Formula, System, Functional, Remark, Result
amorphous In-Zn mixed oxide with a molar In-to-Zn ratio of 1:1, nearest metal to an H on metal at an O vacancy holding one H (charge +1), r2SCAN ΔSCF, "not checked against measurements; a learned potential made the glass; without the cell's charged background, about 0.2 eV higher per unit of positive charge; some sites aren't minima in HSE06; some sites include a lasting rearrangement of the glass", "Zn 2p binding energy minus its mean value in the defect-free film (averaged over 14 Zn sites) 0.36 eV; minimum Zn 2p core-level binding-energy shift over 14 Zn sites (relative to the Zn mean in the defect-free film) 0.10 eV; Zn 2p chemical shift with respect to the average Zn 2p binding energy in the defect-free film, highest of 14 sites where that atom is zinc 1.01 eV"
amorphous Ga-Zn mixed oxide with a molar Ga-to-Zn ratio of 1:2, "Zn atom (with a share of the trapped electrons; neighbours O at 1.94 and 1.94 Å; nearest metal Ga at 2.47 Å; 1.29 Å from the defect) at an O vacancy (charge 0; the missing O was bonded to 1 Ga and 2 Zn; nearest metals Zn at 1.3 Å, Ga at 1.6 Å, Zn at 2.2 Å, Zn at 3.4 Å and Ga at 3.4 Å)", HSE06 ΔSCF on r2SCAN geometries, not checked against measurements; a learned potential made the glass, ΔEB(Zn 2p) with respect to the pristine-film Zn average -0.03 eV
amorphous Ga-Zn mixed oxide with a molar Ga-to-Zn ratio of 1:1, "Zn atom (with a share of the trapped electrons; neighbours O at 1.95, 2.09 and 2.14 Å; H at 2.18 Å; nearest metal Ga at 2.47 Å; 2.08 Å from the defect) at an O vacancy holding one H (charge -1; as H on metal; the missing O was bonded to 2 Ga and 1 Zn; nearest metals Ga at 1.9 Å, Zn at 2.1 Å, Ga at 2.6 Å, Zn at 3.0 Å and Zn at 3.1 Å)", LAK ΔSCF on r2SCAN geometries, "not checked against measurements; a learned potential made the glass; metals trap two of the electrons; without the cell's charged background, about 0.2 eV higher per unit of positive charge", ΔEB(Zn 2p) with respect to the pristine-film Zn average -0.06 eV
"amorphous mixed oxide of indium, gallium and zinc in the atomic proportions 3:2:1", nearest metal to an H on metal at interstitial H (charge -1), r2SCAN ΔSCF, "not checked against measurements; a learned potential made the glass; without the cell's charged background, about 0.2 eV higher per unit of positive charge; some sites include a lasting rearrangement of the glass; most sites probably have a lower form", "minimum Zn 2p core-level binding-energy shift over 7 Zn sites (relative to the Zn mean in the defect-free film) -0.39 eV; Zn 2p chemical shift with respect to the average Zn 2p binding energy in the defect-free film, highest of 7 sites where that atom is zinc 0.25 eV"
amorphous Ga-Zn mixed oxide with a molar Ga-to-Zn ratio of 5:1, "Zn atom (with a share of the trapped electrons; neighbours O at 1.94, 2.05 and 2.31 Å; nearest metal Ga at 2.49 Å; 3.03 Å from the defect) at interstitial H (charge -1; as a hydroxyl; nearest metals Ga at 2.4 Å, Ga at 2.5 Å, Ga at 2.5 Å, Ga at 2.6 Å and Zn at 2.6 Å)", LAK ΔSCF on r2SCAN geometries, "not checked against measurements; a learned potential made the glass; metals trap two of the electrons; includes a lasting rearrangement of the glass; without the cell's charged background, about 0.2 eV higher per unit of positive charge", ΔEB(Zn 2p) with respect to the pristine-film Zn average -0.09 eV
"amorphous mixed oxide of indium, gallium and zinc in the atomic proportions 1:1:2", "Zn atom (with a share of the trapped electrons; neighbours O at 2.03 and 2.06 Å; H at 1.72 Å; nearest metal Zn at 2.42 Å; 1.52 Å from the defect) at an O vacancy with one H 2.4 Å away (charge -1; as H on metal; the missing O was bonded to 1 In, 1 Ga and 2 Zn; the metals nearest to the vacant site are Zn at 1.5 Å, Zn at 1.6 Å, In at 2.0 Å, Ga at 3.0 Å and Ga at 3.6 Å)", LAK ΔSCF on r2SCAN geometries, "not checked against measurements; a learned potential made the glass; it may ionize in a larger cell; metals trap two of the electrons, and in HSE06 such forms are almost never as stable as charge +1; includes a lasting rearrangement of the glass; without the cell's charged background, about 0.2 eV higher per unit of positive charge", ΔEB(Zn 2p) with respect to the pristine-film Zn average -0.03 eV
"amorphous mixed oxide of indium, gallium and zinc in the atomic proportions 5:1:6", "Zn atom (neighbours O at 1.90, 1.95, 1.99 and 2.09 Å; nearest metal Zn at 2.89 Å; 2.65 Å from the defect) at interstitial H (charge +1; as a hydroxyl; nearest metals Zn at 2.5 Å, Zn at 2.5 Å, Zn at 2.5 Å, Zn at 2.6 Å and Zn at 2.8 Å)", HSE06 ΔSCF on r2SCAN geometries, "not checked against measurements; a learned potential made the glass; includes a lasting rearrangement of the glass; without the cell's charged background, about 0.2 eV higher per unit of positive charge", ΔEB(Zn 2p) with respect to the pristine-film Zn average 0.00 eV
amorphous In-Zn mixed oxide with a molar In-to-Zn ratio of 1:2, "Zn atom (neighbours O at 1.92, 1.97, 2.20 and 2.48 Å; H at 1.66 Å; nearest metal Zn at 2.75 Å; 1.66 Å from the defect) at an O vacancy holding one H (charge +1; as H on metal; the missing O was bonded to 5 Zn; nearest metals Zn at 1.9 Å, Zn at 2.0 Å, Zn at 2.1 Å, Zn at 2.4 Å and Zn at 2.5 Å)", LAK ΔSCF on r2SCAN geometries, "not checked against measurements; a learned potential made the glass; without the cell's charged background, about 0.2 eV higher per unit of positive charge", ΔEB(Zn 2p) with respect to the pristine-film Zn average 0.26 eV
amorphous In-Zn mixed oxide with a molar In-to-Zn ratio of 1:5, "Zn atom (neighbours O at 1.91, 1.94 and 2.03 Å; H at 1.65 Å; nearest metal Zn at 2.86 Å; 1.65 Å from the defect) at interstitial H (charge -1; as H on metal; nearest metals Zn at 1.7 Å, Zn at 1.7 Å, Zn at 2.1 Å, Zn at 2.6 Å and In at 3.1 Å)", LAK ΔSCF on r2SCAN geometries, "not checked against measurements; a learned potential made the glass; usually not the lowest form at this charge; without the cell's charged background, about 0.2 eV higher per unit of positive charge", ΔEB(Zn 2p) with respect to the pristine-film Zn average -0.13 eV
"amorphous mixed oxide of indium, gallium and zinc in the atomic proportions 2:1:3", "Zn atom (neighbours O at 1.96, 2.04, 2.04 and 2.05 Å; nearest metal In at 3.07 Å; 2.5 Å from the defect) at interstitial H (charge +1; as a hydroxyl; nearest metals Zn at 2.5 Å, Zn at 2.5 Å, Zn at 2.6 Å, In at 2.7 Å and In at 3.2 Å)", LAK ΔSCF on r2SCAN geometries, "not checked against measurements; a learned potential made the glass; includes a lasting rearrangement of the glass; without the cell's charged background, about 0.2 eV higher per unit of positive charge", ΔEB(Zn 2p) with respect to the pristine-film Zn average 0.61 eV
"amorphous mixed oxide of indium, gallium and zinc in the atomic proportions 2:3:1", "Zn atom (neighbours O at 1.91, 1.95, 2.10, 2.11 and 2.45 Å; nearest metal Ga at 2.93 Å; 3.05 Å from the defect) at interstitial H (charge +1; as a hydroxyl; nearest metals Ga at 2.5 Å, In at 2.7 Å, In at 2.9 Å, Zn at 3.1 Å and Ga at 3.1 Å)", LAK ΔSCF on r2SCAN geometries, "not checked against measurements; a learned potential made the glass; without the cell's charged background, about 0.2 eV higher per unit of positive charge", ΔEB(Zn 2p) with respect to the pristine-film Zn average -0.09 eV
amorphous In-Ga-Zn oxide (In:Ga:Zn = 1:3:6), "Zn atom (with a share of the trapped electrons; neighbours O at 1.95, 2.15 and 2.17 Å; nearest metal Zn at 2.40 Å; 1.77 Å from the defect) at an O vacancy holding one H (charge -1; as H on metal; the missing O was bonded to 4 Zn; nearest metals Zn at 1.6 Å, Zn at 1.8 Å, Zn at 1.8 Å, Zn at 2.3 Å and Zn at 3.1 Å)", HSE06 ΔSCF on r2SCAN geometries, "not checked against measurements; a learned potential made the glass; metals trap two of the electrons, and in HSE06 such forms are almost never as stable as charge +1; without the cell's charged background, about 0.2 eV higher per unit of positive charge", ΔEB(Zn 2p) with respect to the pristine-film Zn average 0.12 eV